Calculated properties

1. hydroxylated m-HfO2(-111), OH_t = 2.3 nm⁻² and OH_br = 2.3 nm⁻² (t = terminal, br = bridging), reaction O-H* + VOCl3 → O-VOCl2* + HCl (first ligand exchange), surface supercell of 1.31 nm²: r2SCAN+rVV10 (remark: the saddle covers only part of the step; the saddle may be that of another motion) zero-point correction to the activation barrier (from the start of the path) -0.01 eV, zero-point correction to the transition-state energy (relative to the separated reactants) 0.02 eV
2. Al(111) clean surface, reaction CoCp2 → Co(C5H5)* + C5H5* (dissociative adsorption), surface supercell of 1.10 nm²: r2SCAN+rVV10 (remark: the saddle covers only a later part of the step) zero-point correction to the activation barrier (from the adsorbed state) -0.09 eV, zero-point correction to the transition-state energy (relative to the separated reactants) -0.08 eV
3. Ta(110) clean surface, reaction AlMe2* → AlMe* + Me* (further dissociation; following AlMe3 → AlMe2* + Me*; the grafted Al is bonded to four Ta of the surface), surface supercell of 1.23 nm²: r2SCAN+rVV10 zero-point correction to the activation barrier (from the start of the path) 0.02 eV
4. fluorinated m-ZrO2(-111) with 18.0 F/nm², ligand transfer F* + SiCl(CH3)3 → Cl* + SiF(CH3)3, which hands Cl to a top Zr atom (originally bonded to 5 F and 3 O), cell area 1.33 nm²: r2SCAN+rVV10 (remark: the starting site has a lower form; the surface is metastable, as it has a lower form) zero-point correction to the activation barrier (from the adsorbed state) 0.01 eV, zero-point correction to the transition-state energy (relative to the separated reactants) 0.04 eV, zero-point correction to the adsorption energy before reaction 0.03 eV
5. bare Re(0001), reaction NH3 → NH2* + H* (dissociative adsorption), 1.05 nm² cell: r2SCAN+rVV10 zero-point correction to the activation barrier (from the adsorbed state) -0.21 eV, zero-point correction to the transition-state energy (relative to the separated reactants) -0.09 eV, zero-point correction to the adsorption energy before reaction 0.11 eV, zero-point correction to the reaction energy (from the separated reactants to the product) -0.03 eV
6. F-Si(100) surface (2×1, 1 F on each dimer atom), etch step ClF(g) → Cl (on the site's own Si) + F (on a further Si and a further Si), with the surface's Si-Si parted (the first reaction of ClF near the Si-Si dimer bond of (*Si)2(*SiF)SiF), in-plane cell area of 1.18 nm²: r2SCAN+rVV10 zero-point correction to the activation barrier (from the adsorbed state) -0.02 eV, zero-point correction to the transition-state energy (relative to the separated reactants) 0.00 eV, zero-point correction to the adsorption energy before reaction 0.02 eV, zero-point correction to the reaction energy (from the separated reactants to the product) 0.03 eV
7. α-cristobalite SiO2(101) at a hydroxyl coverage of 4.9 nm⁻² (one OH per silanol Si), reaction O-H* + BCl3 + H2O → O-BCl2* + HCl + H2O (first ligand exchange), simulation cell of area 1.63 nm²: r2SCAN+rVV10 zero-point correction to the activation barrier (from an intermediate) -0.09 eV, zero-point correction to the transition-state energy (relative to the separated reactants) 0.05 eV, zero-point correction to the co-adsorption energy of both molecules before reaction 0.14 eV, zero-point correction to the reaction energy (from the separated reactants to the separated products) -0.10 eV
8. otherwise clean AlN(10-10), reaction GaCl2* + H* → GaCl* + HCl(g) (elimination from an adsorbed fragment; the group's Cl leaves with the other site's H) at two bonded surface atoms (Al-H and N-GaCl2), simulation cell of area 1.23 nm²: r2SCAN+rVV10 (remark: the saddle covers only part of the step; the surface rearranged as it relaxed) zero-point correction to the activation barrier -0.03 eV
9. six-coordinate site of α-AlF3(01-12), ligand transfer F* + Ga(CH3)3 → CH3* + GaF(CH3)2, which hands CH3 to a top Al atom (originally bonded to 6 F), cell area 1.92 nm²: r2SCAN+rVV10 (remark: the saddle may be that of another motion) zero-point correction to the activation barrier (from the adsorbed state) -0.07 eV, zero-point correction to the transition-state energy (relative to the separated reactants) 0.05 eV
10. noncrystalline Ta2O5 surface with 4.7 OH per 100 Å², etch step *Ta + *OH + HBr(g) → *Ta-Br + H2O(g) (HBr turning OH into H2O), site Ta initially bonded to O at 1.86, 1.90, 1.93, 1.97, 2.16 and 2.17 Å, 1.27 nm² cell: r2SCAN+rVV10 (remark: one patch of a glass that a learned potential made; the saddle covers only a later part of the step; the surface is metastable, as it has a lower form) zero-point correction to the activation barrier (from the start of the path) 0.01 eV, zero-point correction to the transition-state energy (relative to the separated reactants) 0.15 eV
11. BaF2(111), ligand transfer F* + AlCl(CH3)2 → CH3* + AlFCl(CH3), which hands CH3 to a top Ba atom (originally bonded to 7 F), 1.48 nm² cell: r2SCAN+rVV10 zero-point correction to the activation barrier (from the adsorbed state) -0.06 eV, zero-point correction to the transition-state energy (relative to the separated reactants) 0.01 eV, zero-point correction to the adsorption energy before reaction 0.07 eV, zero-point correction to the reaction energy (from the separated reactants to the separated products) -0.04 eV
12. hydroxylated α-Al2O3(0001), with 15.3 bridging OH per nm², reaction O-H* + (O)2Al(OiPr)* → (O)3Al* + iPrOH (later ligand exchange; following O-H* + AlMe2(OiPr) → O-AlMe(OiPr)* + CH4 and then O-H* + O-AlMe(OiPr)* → (O)2Al(OiPr)* + CH4; the grafted Al is bonded to two O and one OH of the surface), 1.37 nm² cell: r2SCAN+rVV10 zero-point correction to the activation barrier -0.10 eV, zero-point correction to the reaction energy (to the separated products) -0.05 eV
13. otherwise H-covered InN(0001), reaction NH3(g) + C2H5* → NH2* + C2H6(g) (exchange with a surface group; the molecule's H atom bonds to the surface group's C atom, and the rest of the molecule stays on the surface) at a surface In atom, H on three top atoms in four, a neighbouring In bears H, 1.30 nm² cell: r2SCAN+rVV10 zero-point correction to the activation barrier (from the adsorbed state) -0.14 eV, zero-point correction to the transition-state energy (relative to the separated reactants) -0.02 eV, zero-point correction to the adsorption energy before reaction 0.12 eV, zero-point correction to the reaction energy (from the separated reactants to the separated products) 0.06 eV
14. clean GaAs(110), etch step *AsH2 + *AsH → *As + AsH3(g) (AsH3 forming from AsH2 and a neighbouring AsH; once the site has reacted with 3 HF), in-plane cell area of 1.35 nm²: r2SCAN+rVV10 (remark: the initial surface may have a lower form; the reference surface relaxed to a lower form; the saddle covers only a later part of the step) zero-point correction to the activation barrier -0.10 eV
15. (0001) surface of cobalt carrying 4.8 Cl per nm² on the terrace, etch step *CoCl + *Cl → CoCl2(g) (the Co is an adatom, and takes Cl from the terrace), cell area 0.84 nm²: r2SCAN+rVV10 (remark: the saddle may be that of another motion) zero-point correction to the activation barrier -0.01 eV
16. bare InP (110) surface, reaction H2O(g) → OH* + H* (dissociative adsorption; OH goes to the In atom and H to the P atom) at two top atoms that face each other across a trough (bare In and bare P), simulation cell of area 1.47 nm²: r2SCAN+rVV10 zero-point correction to the activation barrier (from the adsorbed state) -0.17 eV, zero-point correction to the transition-state energy (relative to the separated reactants) -0.08 eV, zero-point correction to the adsorption energy before reaction 0.09 eV, zero-point correction to the reaction energy (from the separated reactants to the product) -0.02 eV
17. (10-10) surface of ruthenium carrying 4.4 F per nm² on the terrace, etch step *RuO3 + *F → RuO3F(g) (the Ru is an adatom, and takes F from the terrace), cell area 0.92 nm²: r2SCAN+rVV10 (remark: its electronic state is in doubt; r2SCAN+rVV10's magnetism here may be an artefact; the saddle may be that of another motion) zero-point correction to the activation barrier -0.01 eV
18. bare cubic TaN(100), distorted, etch step CH3F(g) → CH3 (on 1 Ta) + F (on 1 Ta) (CH3F breaking its C-F bond), cell area 1.54 nm²: r2SCAN+rVV10 (remark: its electronic state is in doubt; the ideal slab's distortion is peculiar to this cell) zero-point correction to the activation barrier (from the adsorbed state) -0.11 eV, zero-point correction to the transition-state energy (relative to the separated reactants) -0.05 eV, zero-point correction to the adsorption energy before reaction 0.05 eV, zero-point correction to the reaction energy (from the separated reactants to the product) -0.04 eV
19. hydroxylated (001) surface of anatase TiO2, bearing 4.7 terminal OH groups per square nanometre, reaction O-H* + TiI4 → O-TiI3* + HI (first ligand exchange), surface supercell of 1.28 nm²: r2SCAN+rVV10 (remark: the saddle may be that of another motion) zero-point correction to the activation barrier (from an intermediate) -0.12 eV, zero-point correction to the transition-state energy (relative to the separated reactants) -0.02 eV
20. Ge(111):H (1 H per top Ge), etch step (*Ge)GeH2(OH) + HCl(g) → *GeH + GeH2Cl(OH)(g) (HCl breaking the last Ge-Ge back bond), in-plane cell area of 1.25 nm²: r2SCAN+rVV10 zero-point correction to the activation barrier (from the adsorbed state) -0.06 eV, zero-point correction to the transition-state energy (relative to the separated reactants) -0.02 eV, zero-point correction to the adsorption energy before reaction 0.04 eV, zero-point correction to the reaction energy (from the separated reactants to the separated products) 0.04 eV
21. dimer-reconstructed diamond(100)-(2×1) capped with one H per dimer atom, etch step (*C)2(*CH)CH + CF3(g) → (*C)2(*CH)C• + CHF3(g) (CF3• taking H), in-plane cell area of 1.01 nm²: r2SCAN+rVV10 zero-point correction to the activation barrier (from the adsorbed state) -0.16 eV, zero-point correction to the transition-state energy (relative to the separated reactants) -0.15 eV, zero-point correction to the adsorption energy before reaction 0.01 eV, zero-point correction to the reaction energy (from the separated reactants to the separated products) 0.01 eV